[PET-OMAD-S (machine-learned potential)] ordered Sn0.25Si0.75 [R3]: energy of formation = 0.09 eV per atom
[MACE-MPA-0 (machine-learned potential)] In2TeO3 [Pma2] (remark: doubtful: it includes the strain energy of another functional's geometry): energy of formation = -1.00 eV per atom
[PBE] HfZrSi2O8 [C222]: energy of formation = -2.89 eV per atom
[r2SCAN] InGa2PSb2 [I-4m2] (remark: doubtful: it includes the strain energy of another functional's geometry): energy of formation = -0.22 eV per atom
[PBEsol] titanium tungsten silicide (TiWSi4) [Amm2]: energy of formation = -0.32 eV per atom
[rev-vdW-DF2] AlBN2 [Pmmn]: energy of formation = -0.99 eV per atom
[PBE+D3(BJ)] MoOS [P4/nmm]: energy of formation = -0.89 eV per atom
[PW91] Ge2Si [Pm]: energy of formation = 0.03 eV per atom